Formula & Symmetry & System & Functional & Result \\
\hline
silica & P2$_1$/c, monoclinic & (001) biaxial strain, ε$_∥$ = -2.4%, ε$_⊥$ = 0 & r2SCAN & mean distance to the nearest neighbour 1.611 Å; shortest distance from Si to its first shell of neighbours 1.610 Å; longest distance from Si to its first shell of neighbours 1.615 Å \\
AgBiSTe & R3m, rhombohedral & keeping the NaBiSTe lattice & r2SCAN & mean distance to the nearest neighbour 2.839 Å; mean distance from the Ag site to its 3 nearest neighbours 2.627 Å \\
PdO$_2$F & C222$_1$, orthorhombic & keeping the NiO$_2$F lattice & r2SCAN & mean distance to the nearest neighbour 1.637 Å; mean distance from the Pd site to its 4 nearest neighbours 1.949 Å \\
W$_2$GeC & P6$_3$/mmc, hexagonal & keeping the Nb$_2$GeC lattice & r2SCAN & mean distance to the nearest neighbour 2.324 Å; mean distance from the W site to its 3 nearest neighbours 2.177 Å \\